First-principles data

HSEsol gives Ni₁₂AlP₃ (P4/mmm) a theoretical bandgap of 0.00 eV.

HSE06 predicts that PtSnMoS₆ (P3m1) (cell parameters taken from PtSnMoSe₆) has a theoretical bandgap of 0.00 eV.